Calculated properties

| Formula | Case | Functional | Rh-C distance in the transition state (breaking bond) [Å] | Magnitude of the transition state's imaginary frequency (rigid slab) [cm-1] | Net Bader charge on the adsorbate in the transition state [e] | Zero-point correction to the forward barrier [eV] |
|---|---|---|---|---|---|---|
| reaction Rh(cod)(Cp)* → Rh(cod)* + (Cp)* on Rh(211) precovered with 7.9 NH per nm² | 1.78 nm² cell, cod: 1,5-cyclooctadiene | rev-vdW-DF2 | 2.97 | 95 | -0.21 | -0.06 |